The Ag_Si defect in 3C-silicon carbide (space group #216) (3C polytype, charge -2, spin 1/2, about C3v symmetry, nucleus: Si with 4 C at 1.87 to 1.89 Å, 4.6 Å from the atom with the most spin, mean of 3 alike) was studied in r²SCAN on HSE06 geometries (remark: the isotropic part lacks core polarization), where its isotropic HFCC of ²⁹Si equals -3.18 MHz and its ²⁹Si dipolar hyperfine coupling T (A∥ = a_iso + 2T) equals -0.86 MHz.